Computed values

- Ce2Rh3Sn5 (space group Cmc2_1, no. 36): r²SCAN Ce 5d partial density of states at the Fermi level per eV per Ce atom 0.48, Ce 4f partial density of states at the Fermi level per eV per Ce atom 2.28, Rh 4d partial density of states at the Fermi level per eV per Rh atom 0.34, Sn 5s partial density of states at the Fermi level per eV per Sn atom 0.048, Sn 5p partial density of states at the Fermi level per eV per Sn atom 0.33
- Ag3PdF8 (space group R-3m, no. 166): r²SCAN Ag 4d partial density of states at the Fermi level per eV per Ag atom 0.87, Pd 4d partial density of states at the Fermi level per eV per Pd atom 0.28, F 2p partial density of states at the Fermi level per eV per F atom 0.16
- Zr13Ti2 (space group P-1, no. 2): r²SCAN Zr 4d partial density of states at the Fermi level per eV per Zr atom 0.73, Ti 3d partial density of states at the Fermi level per eV per Ti atom 1.07
- SrRh2Bi2 (space group P2_1/m, no. 11): r²SCAN Sr 4d partial density of states at the Fermi level per eV per Sr atom 0.34, Rh 4d partial density of states at the Fermi level per eV per Rh atom 0.71, Bi 6s partial density of states at the Fermi level per eV per Bi atom 0.049, Bi 6p partial density of states at the Fermi level per eV per Bi atom 0.43
- CaAu3Ga2 (space group C2/m, no. 12): r²SCAN Ca 3d partial density of states at the Fermi level per eV per Ca atom 0.27, Au 5d partial density of states at the Fermi level per eV per Au atom 0.085, Ga 4s partial density of states at the Fermi level per eV per Ga atom 0.062, Ga 4p partial density of states at the Fermi level per eV per Ga atom 0.47
- Zr4MoAl3 (space group P4/mmm, no. 123): r²SCAN Zr 4d partial density of states at the Fermi level per eV per Zr atom 0.70, Mo 4d partial density of states at the Fermi level per eV per Mo atom 0.63, Al 3p partial density of states at the Fermi level per eV per Al atom 0.23
- NaPu5Cl12 (space group C2/m, no. 12): r2SCAN+rVV10 Pu 6d partial density of states at the Fermi level per eV per Pu atom 0.045, Pu 5f partial density of states at the Fermi level per eV per Pu atom 2.44, Cl 3p partial density of states at the Fermi level per eV per Cl atom 0.020
- Cu6Zn3Ge (space group P2_1/m, no. 11): r²SCAN Cu 3d partial density of states at the Fermi level per eV per Cu atom 0.076, Zn 3d partial density of states at the Fermi level per eV per Zn atom 0.007, Ge 4s partial density of states at the Fermi level per eV per Ge atom 0.085, Ge 4p partial density of states at the Fermi level per eV per Ge atom 0.36
- Sc2PdGa9 (space group P4/mmm, no. 123): r²SCAN Sc 3d partial density of states at the Fermi level per eV per Sc atom 0.44, Pd 4d partial density of states at the Fermi level per eV per Pd atom 0.17, Ga 4s partial density of states at the Fermi level per eV per Ga atom 0.084, Ga 4p partial density of states at the Fermi level per eV per Ga atom 0.17
- Ce3MnBi5 (space group P6_3/mcm, no. 193): r2SCAN+rVV10 Ce 5d partial density of states at the Fermi level per eV per Ce atom 0.28, Ce 4f partial density of states at the Fermi level per eV per Ce atom 0.83, Mn 3d partial density of states at the Fermi level per eV per Mn atom 0.21, Bi 6s partial density of states at the Fermi level per eV per Bi atom 0.016, Bi 6p partial density of states at the Fermi level per eV per Bi atom 0.42
- Ti9InAl2 (space group P4/mmm, no. 123): r²SCAN Ti 3d partial density of states at the Fermi level per eV per Ti atom 1.04, In 5s partial density of states at the Fermi level per eV per In atom 0.008, In 5p partial density of states at the Fermi level per eV per In atom 0.18, Al 3p partial density of states at the Fermi level per eV per Al atom 0.16
- Y7RuBr12 (space group R-3, no. 148): r2SCAN+rVV10 Y 4d partial density of states at the Fermi level per eV per Y atom 0.53, Ru 4d partial density of states at the Fermi level per eV per Ru atom 0.075, Br 4p partial density of states at the Fermi level per eV per Br atom 0.024
- BaAu2Ga5 (space group C2/m, no. 12): r²SCAN Ba 5d partial density of states at the Fermi level per eV per Ba atom 0.26, Au 5d partial density of states at the Fermi level per eV per Au atom 0.091, Ga 4s partial density of states at the Fermi level per eV per Ga atom 0.070, Ga 4p partial density of states at the Fermi level per eV per Ga atom 0.26
- LaRhSi2 (space group P2_1/m, no. 11): r²SCAN La 5d partial density of states at the Fermi level per eV per La atom 0.80, La 4f partial density of states at the Fermi level per eV per La atom 0.11, Rh 4d partial density of states at the Fermi level per eV per Rh atom 0.78, Si 3p partial density of states at the Fermi level per eV per Si atom 0.37
- ScMgNi (space group I4mm): r²SCAN Sc 3d partial density of states at the Fermi level per eV per Sc atom 0.65, Ni 3d partial density of states at the Fermi level per eV per Ni atom 0.43
- Sr2ScNi9 (space group R-3m, no. 166): r²SCAN Sr 4d partial density of states at the Fermi level per eV per Sr atom 0.23, Sc 3d partial density of states at the Fermi level per eV per Sc atom 0.31, Ni 3d partial density of states at the Fermi level per eV per Ni atom 0.62
- hexagonal Ge2Sb2Te5: r2SCAN+rVV10 Ge 4s partial density of states at the Fermi level per eV per Ge atom 0.007, Ge 4p partial density of states at the Fermi level per eV per Ge atom 0.022, Sb 5s partial density of states at the Fermi level per eV per Sb atom 0.001, Sb 5p partial density of states at the Fermi level per eV per Sb atom 0.13, Te 5s partial density of states at the Fermi level per eV per Te atom 0.004, Te 5p partial density of states at the Fermi level per eV per Te atom 0.032
- ZrTi2Zn9 (space group R-3m, no. 166): r²SCAN Zr 4d partial density of states at the Fermi level per eV per Zr atom 1.37, Ti 3d partial density of states at the Fermi level per eV per Ti atom 0.94, Zn 3d partial density of states at the Fermi level per eV per Zn atom 0.010
- Ba2Mg3Zn (space group R-3m): r²SCAN Ba 5d partial density of states at the Fermi level per eV per Ba atom 1.88, Zn 3d partial density of states at the Fermi level per eV per Zn atom 0.005
- Sc4Ru3Al (space group P4/mmm, no. 123): r²SCAN Sc 3d partial density of states at the Fermi level per eV per Sc atom 0.48, Ru 4d partial density of states at the Fermi level per eV per Ru atom 0.38, Al 3p partial density of states at the Fermi level per eV per Al atom 0.53
- Ca2MnGa3 (space group Cmcm, no. 63): r²SCAN Ca 3d partial density of states at the Fermi level per eV per Ca atom 0.27, Mn 3d partial density of states at the Fermi level per eV per Mn atom 0.31, Ga 4s partial density of states at the Fermi level per eV per Ga atom 0.037, Ga 4p partial density of states at the Fermi level per eV per Ga atom 0.25
- Zr3Ag4Zn2 (space group Cccm, no. 66): r²SCAN Zr 4d partial density of states at the Fermi level per eV per Zr atom 0.69, Ag 4d partial density of states at the Fermi level per eV per Ag atom 0.037, Zn 3d partial density of states at the Fermi level per eV per Zn atom 0.007
- CuV4S8 (space group F-43m, no. 216): r²SCAN Cu 3d partial density of states at the Fermi level per eV per Cu atom 1.08, V 3d partial density of states at the Fermi level per eV per V atom 1.04, S 3p partial density of states at the Fermi level per eV per S atom 0.39
- Sr2Cu5Au12 (space group R-3m): r²SCAN Sr 4d partial density of states at the Fermi level per eV per Sr atom 0.28, Cu 3d partial density of states at the Fermi level per eV per Cu atom 0.087, Au 5d partial density of states at the Fermi level per eV per Au atom 0.073
- TaRh5Zn4 (space group P4/mmm): r²SCAN Ta 5d partial density of states at the Fermi level per eV per Ta atom 0.57, Rh 4d partial density of states at the Fermi level per eV per Rh atom 0.48, Zn 3d partial density of states at the Fermi level per eV per Zn atom 0.014
- Y2IrAl4Ge2 (space group I4/mmm): r²SCAN Y 4d partial density of states at the Fermi level per eV per Y atom 0.46, Ir 5d partial density of states at the Fermi level per eV per Ir atom 0.12, Al 3p partial density of states at the Fermi level per eV per Al atom 0.089, Ge 4s partial density of states at the Fermi level per eV per Ge atom 0.005, Ge 4p partial density of states at the Fermi level per eV per Ge atom 0.14
- CaCoNb2N4 (space group Cmcm): r²SCAN Ca 3d partial density of states at the Fermi level per eV per Ca atom 0.024, Co 3d partial density of states at the Fermi level per eV per Co atom 0.26, Nb 4d partial density of states at the Fermi level per eV per Nb atom 0.15, N 2p partial density of states at the Fermi level per eV per N atom 0.055
- Sr2PdZn4Si3 (space group P-4m2, no. 115): r²SCAN Sr 4d partial density of states at the Fermi level per eV per Sr atom 0.47, Pd 4d partial density of states at the Fermi level per eV per Pd atom 0.19, Zn 3d partial density of states at the Fermi level per eV per Zn atom 0.014, Si 3p partial density of states at the Fermi level per eV per Si atom 0.38
- CuAg4Zn5 (space group P4/mmm, no. 123): r²SCAN Cu 3d partial density of states at the Fermi level per eV per Cu atom 0.066, Ag 4d partial density of states at the Fermi level per eV per Ag atom 0.036, Zn 3d partial density of states at the Fermi level per eV per Zn atom 0.005
- Co5Ir (space group P-62m, no. 189): r²SCAN Co 3d partial density of states at the Fermi level per eV per Co atom 0.71, Ir 5d partial density of states at the Fermi level per eV per Ir atom 0.44
- MnCu5Au6 (space group P2/m, no. 10): r²SCAN Mn 3d partial density of states at the Fermi level per eV per Mn atom 0.33, Cu 3d partial density of states at the Fermi level per eV per Cu atom 0.092, Au 5d partial density of states at the Fermi level per eV per Au atom 0.088
- Mn5Al (space group Cmmm, no. 65): r²SCAN Mn 3d partial density of states at the Fermi level per eV per Mn atom 0.52, Al 3p partial density of states at the Fermi level per eV per Al atom 0.30